Calculated properties

Formula; Space group; Functional; Result
Sr₃CeTh₂N₆; C2/m, no. 12; HSE06; "calculated Eg (direct) 1.96 eV; calculated band-gap energy (incl. SOC) 1.69 eV; calculated direct band gap with SOC 1.69 eV"
BiNiSbO₆; P4₂nm, no. 102; HSE06; "calculated Eg (direct) 1.41 eV; calculated band-gap energy (incl. SOC) 1.41 eV"
Eu₃GeO₅; Cmc2₁, no. 36; HSE06; calculated Eg (direct) 1.51 eV
MgIn2O4; Cm; HSE06; "calculated Eg (direct) 2.91 eV; calculated band-gap energy (incl. SOC) 2.91 eV"
C₄H₄BaO₆; P2₁/c, no. 14; r²SCAN+rVV10; calculated Eg (direct) 5.08 eV
LiAgTc₂O₈; P3̄m1, no. 164; r2SCAN; calculated Eg (direct) 2.44 eV
MnSn₂S₃; Pnma, no. 62; HSE06; "calculated Eg (direct) 1.00 eV; calculated band-gap energy (incl. SOC) 0.97 eV"
Cs3TlO3; C2/m; HSE06; "calculated Eg (direct) 3.11 eV; calculated band-gap energy (incl. SOC) 3.06 eV; calculated direct band gap with SOC 3.11 eV"